{"formula": "monolayer MoSSe (S side down) on Nb(110)", "xc": "r2SCAN+rVV10", "remark": "the sheet didn't stay whole", "ideal work of separation (unrelaxed) [J m⁻²]": 2.13, "interlayer distance [Å]": 2.19, "work function Φ of the contact [eV]": 4.72, "vacuum level (VL) shift due to the added sheet [eV]": -0.491}